{"compound": "tetragonal plutonium osmium silicide PuOs2Si2", "space_group": "No. 139", "system": "(100) face, slab thickness = 8.2 Å", "method": "DFT (LDA)", "DOS within ~0.2 eV of E_F [states/eV per atom]": 2.274, "spin polarization near the Fermi level [%]": 69.44, "largest local magnetic moment (spin contribution) [μ_B]": 4.939}
{"compound": "hexagonal intermetallic ZrCuGa", "space_group": "No. 187", "method": "HISS", "DOS within ~0.2 eV of E_F [states/eV per atom]": 0.186}
{"compound": "hexagonal intermetallic RhIn2", "space_group": "No. 189", "method": "HISS", "DOS within ~0.2 eV of E_F [states/eV per atom]": 0.212}
{"compound": "RuNi8", "space_group": "I4/mmm", "method": "DFT (r2SCAN)", "DOS within ~0.2 eV of E_F [states/eV per atom]": 0.860, "spin polarization near the Fermi level [%]": -56.22, "largest local magnetic moment (spin contribution) [μ_B]": 1.608}
{"compound": "tetragonal intermetallic Hf2Ni2Au", "space_group": "No. 127", "system": "(100) face, slab thickness = 3.5 Å", "method": "DFT (LDA)", "DOS within ~0.2 eV of E_F [states/eV per atom]": 0.875}
{"compound": "monoclinic Ba2Ir2BGe2", "space_group": "No. 12", "method": "r2SCAN-L", "DOS within ~0.2 eV of E_F [states/eV per atom]": 0.364}
{"compound": "monoclinic platinum telluride PtTe5", "space_group": "No. 10", "system": "(100) face, slab thickness = 5.1 Å", "method": "DFT (LDA)", "DOS within ~0.2 eV of E_F [states/eV per atom]": 0.587}
{"compound": "rhombohedral intermetallic ScHf2Rh4Zn", "space_group": "No. 166", "method": "hybrid DFT (HSE06)", "DOS within ~0.2 eV of E_F [states/eV per atom]": 0.433}
{"compound": "HfPdAu2", "space_group": "Pmmn", "method": "DFT-PBEsol", "DOS within ~0.2 eV of E_F [states/eV per atom]": 0.423, "arithmetic mean of the Voigt and Reuss shear moduli [GPa]": 54.76, "polycrystalline Young's modulus (Hill) [GPa]": 149.4, "polycrystalline Poisson's ratio ν (Hill average)": 0.365, "longitudinal sound velocity v_l (polycrystalline) [km/s]": 3.919, "transverse wave speed c_T in a polycrystalline solid [km/s]": 1.809}
{"compound": "monoclinic intermetallic Hf2Ni3Cu4", "space_group": "No. 12", "method": "r2SCAN+rVV10", "DOS within ~0.2 eV of E_F [states/eV per atom]": 0.419}
{"compound": "GdGa2", "space_group": "P6/mmm", "system": "(11-20) surface, 6.3 Å film", "method": "HSE12s", "DOS within ~0.2 eV of E_F [states/eV per atom]": 0.664, "spin polarization near the Fermi level [%]": 17.51, "largest local magnetic moment (spin contribution) [μ_B]": 7.273}
{"compound": "tetragonal scandium manganese silicide ScMnSi", "space_group": "No. 129", "system": "(001) face, slab thickness = 13.3 Å", "method": "DFT (r2SCAN)", "DOS within ~0.2 eV of E_F [states/eV per atom]": 0.363, "spin polarization near the Fermi level [%]": -31.21, "largest local magnetic moment (spin contribution) [μ_B]": 2.298}
{"compound": "orthorhombic intermetallic AuAg4In", "space_group": "No. 65", "method": "DFT (LDA)", "DOS within ~0.2 eV of E_F [states/eV per atom]": 0.291}
{"compound": "tetragonal hafnium titanium tantalum germanide HfTiTa2Ge2", "space_group": "No. 107", "system": "(100) face, slab thickness = 7.6 Å", "method": "mBEEF", "DOS within ~0.2 eV of E_F [states/eV per atom]": 1.050}
{"compound": "tetragonal intermetallic YPt5Al2", "space_group": "No. 139", "system": "(100) face, slab thickness = 10.2 Å", "method": "BEEF-vdW", "DOS within ~0.2 eV of E_F [states/eV per atom]": 0.408}
{"compound": "tetragonal intermetallic CrPt5", "space_group": "No. 123", "system": "(110) face, slab thickness = 3.8 Å", "method": "DFT-PBEsol", "DOS within ~0.2 eV of E_F [states/eV per atom]": 1.518, "spin polarization near the Fermi level [%]": 7.73, "largest local magnetic moment (spin contribution) [μ_B]": 0.621}
{"compound": "monoclinic intermetallic ZrTi4Mn", "space_group": "No. 12", "system": "(010) face, slab thickness = 8.9 Å", "method": "optPBE-vdW", "DOS within ~0.2 eV of E_F [states/eV per atom]": 1.418}
{"compound": "tetragonal intermetallic Nb5Ga3", "space_group": "No. 140", "system": "(101) face, slab thickness = 4.5 Å", "method": "DFT-PBEsol", "DOS within ~0.2 eV of E_F [states/eV per atom]": 0.829}
{"compound": "intermetallic Ti3Ga", "system": "slab model of the (111) surface, t ≈ 9 Å, outermost Ga atoms replaced with Au", "method": "DFT (LDA)", "DOS within ~0.2 eV of E_F [states/eV per atom]": 1.399, "largest local magnetic moment (spin contribution) [μ_B]": 0.000}
{"compound": "tetragonal titanium nickel silicide TiNi2Si3", "space_group": "No. 139", "system": "(101) face, slab thickness = 3.7 Å", "method": "DFT (r2SCAN)", "DOS within ~0.2 eV of E_F [states/eV per atom]": 0.505}
{"compound": "tetragonal intermetallic TiTaWAl", "space_group": "No. 99", "system": "(110) face, slab thickness = 11.5 Å", "method": "hybrid DFT (HSE06)", "DOS within ~0.2 eV of E_F [states/eV per atom]": 0.486}
{"compound": "tetragonal intermetallic Co3Zn", "space_group": "No. 123", "system": "(110) face, slab thickness = 5.3 Å", "method": "DFT (LDA)", "DOS within ~0.2 eV of E_F [states/eV per atom]": 1.525, "largest local magnetic moment (spin contribution) [μ_B]": 1.865}
{"compound": "orthorhombic intermetallic HfPtZn", "space_group": "No. 63", "system": "(100) face, slab thickness = 6.5 Å", "method": "SG4", "remark": "doubtful", "DOS within ~0.2 eV of E_F [states/eV per atom]": 0.667}
{"compound": "IrB", "space_group": "Pnma", "system": "(010) surface, 7.6 Å film", "method": "DFT (r2SCAN)", "DOS within ~0.2 eV of E_F [states/eV per atom]": 0.205}
{"compound": "monoclinic zirconium titanium nitride Zr2Ti2N3", "space_group": "No. 12", "system": "(001) face, slab thickness = 5.1 Å", "method": "DFT-PBEsol", "DOS within ~0.2 eV of E_F [states/eV per atom]": 0.926}
{"compound": "NiHfAs2", "system": "(001) film, about 13 Å thick (on the ordered crystal's own axes), with Bi for the outermost As", "method": "DFT-PBEsol", "DOS within ~0.2 eV of E_F [states/eV per atom]": 0.431}
{"compound": "tetragonal intermetallic MnFe4Al3", "space_group": "No. 123", "system": "(110) face, slab thickness = 6.0 Å", "method": "DFT-PBEsol", "DOS within ~0.2 eV of E_F [states/eV per atom]": 1.303, "spin polarization near the Fermi level [%]": -30.20, "largest local magnetic moment (spin contribution) [μ_B]": 1.942}
{"compound": "tetragonal intermetallic Cr2Rh3Zn", "space_group": "No. 123", "system": "(110) face, slab thickness = 6.3 Å", "method": "DFT-PBEsol", "DOS within ~0.2 eV of E_F [states/eV per atom]": 1.325, "spin polarization near the Fermi level [%]": 47.65, "largest local magnetic moment (spin contribution) [μ_B]": 2.706}
{"compound": "tetragonal intermetallic TiNi2Cu", "space_group": "No. 123", "system": "(110) face, slab thickness = 6.4 Å", "method": "DFT (r2SCAN)", "DOS within ~0.2 eV of E_F [states/eV per atom]": 0.473}
{"compound": "4H hexagonal Ag", "system": "(11-20) face, slab thickness = 8.6 Å", "method": "SCC-DFTB (tight binding)", "DOS within ~0.2 eV of E_F [states/eV per atom]": 0.266}
{"compound": "tetragonal intermetallic Pd5Cu4", "space_group": "No. 139", "system": "(101) face, slab thickness = 6.7 Å", "method": "HSE03", "DOS within ~0.2 eV of E_F [states/eV per atom]": 0.449}
{"compound": "orthorhombic intermetallic Zr4TiZn", "space_group": "No. 65", "system": "(100) face, slab thickness = 10.8 Å", "method": "r2SCAN+SOC", "DOS within ~0.2 eV of E_F [states/eV per atom]": 1.410}